Calculated properties

crystal	system	functional	remark	result
bare amorphous HfO2	ligand transfer O* + MoF6 → O-MoF5* + F*, which hands F to a top Hf atom (originally bonded to 5 O), 1.19 nm² cell	ωB97M-V//r2SCAN+rVV10	not checked against measurements; a barrierless path may exist; a higher saddle may lie on the way; one patch of a glass that a learned potential made; the saddle may be that of another motion	activation barrier relative to the adsorbed state 0.00 eV; transition-state energy relative to the separated reactants -2.97 eV; backward reaction barrier 0.47 eV; overall activation barrier (maximum energy increase from any state to a subsequent one) 0.00 eV
α-cristobalite SiO2(101) with 4.9 single silanols per nm²	reaction Zr-O-H* + Zr(NMe2)4 → Zr-O-Zr(NMe2)3* + HNMe2 (next cycle's ligand exchange; following O-H* + ZrCl4 → O-ZrCl3* + HCl and then O-ZrCl3* + H2O → O-ZrCl2(OH)* + HCl and then O-ZrCl2(OH)* + H2O → O-ZrCl(OH)2* + HCl and then O-ZrCl(OH)2* + H2O → O-Zr(OH)3* + HCl; the grafted Zr is bonded to one O and one OH of the surface), 1.63 nm² cell	r2SCAN+rVV10	-	saddle-point distance R(H···N) of the bond formed in the reaction 1.53 Å; saddle-point distance R(Zr···O) of the bond formed in the reaction 2.30 Å; TS bond length of the scissile O-H bond 1.07 Å; TS bond length of the scissile Zr-N bond 2.19 Å